Calculated properties

HSE06 on r2SCAN geometries gives an In atom (neighbours O at 2.11, 2.13, 2.14, 2.14 and 2.33 Å; nearest metal Zn at 3.02 Å; 5.2 Å from the defect) at an O vacancy (charge +1; the missing O was bonded to 2 In and 1 Ga; nearest metals Ga at 1.6 Å, In at 2.0 Å, Zn at 3.2 Å, Zn at 3.3 Å and In at 3.3 Å) in amorphous 5:1:6 indium-gallium-zinc oxide (remark: a learned potential made the glass; this form is never the stable one in HSE06) an atomic s spin population ρs in the PAW sphere of 0.001 electrons, an atomic p spin population (PAW sphere) of 0.001 electrons and a d contribution to the atomic spin moment inside the PAW sphere of 0.001 electrons.
LAK on r2SCAN geometries gives an In atom (neighbours O at 2.04, 2.05, 2.23, 2.28, 2.40 and 2.48 Å; nearest metal Ga at 3.27 Å; 5.2 Å from the defect) at an O vacancy (charge +1; the missing O was bonded to 1 In and 2 Ga; nearest metals In at 2.0 Å, Ga at 2.0 Å, Ga at 3.1 Å, Ga at 3.1 Å and Ga at 3.5 Å) in indium gallium oxide (amorphous, 1 In per 5 Ga) (remark: a learned potential made the glass; this form is never the stable one in HSE06) an atomic s spin population ρs in the PAW sphere of 0.002 electrons, an atomic p spin population (PAW sphere) of 0.001 electrons and a d contribution to the atomic spin moment inside the PAW sphere of 0.001 electrons.
DFT-r2SCAN predicts that an O atom (neighbours Zn at 1.97 Å (which has 4 O), In at 2.15 Å (4 O), In at 2.23 Å (6 O), Ga at 2.28 Å (5 O); 2.28 Å from the defect) at an O vacancy (charge +1; the missing O was bonded to 1 In and 2 Zn; nearest metals Zn at 1.8 Å, In at 1.8 Å, Zn at 1.9 Å, Ga at 3.5 Å and Ga at 3.7 Å) in amorphous 1:2:1 indium-gallium-zinc oxide (remark: a learned potential made the glass; this form is never the stable one in HSE06) has an atomic s spin population ρs in the PAW sphere of 0.010 electrons and an atomic p spin population (PAW sphere) of 0.082 electrons.
DFT-r2SCAN gives an O atom (neighbours Ga at 1.84 Å (which has 3 O), Ga at 1.85 Å (4 O), Zn at 1.96 Å (4 O); 3.06 Å from the defect) at an O vacancy (charge +1; the missing O was bonded to 2 Ga and 2 Zn; nearest metals Ga at 1.9 Å, Zn at 2.4 Å, Zn at 2.4 Å, Ga at 2.7 Å and Ga at 3.5 Å) in amorphous 1:3:6 indium-gallium-zinc oxide (remark: a learned potential made the glass; this form is never the stable one in HSE06) an atomic s spin population ρs in the PAW sphere of 0.005 electrons and an atomic p spin population (PAW sphere) of 0.068 electrons.